First-principles data

Calculations on CsHgScSe3 [Cmcm, no. 63] with r²SCAN with spin-orbit coupling yield a VBM spin splitting (r2SCAN) of 0.000 meV, a Rashba parameter at the VBM (r2SCAN) of 0.00 eV Å, a r2SCAN spin splitting at the conduction band minimum of 0.000 meV, an αR (CBM, r2SCAN) of 0.00 eV Å and a valley splitting at the valence band maximum (r2SCAN) of 0.000 meV.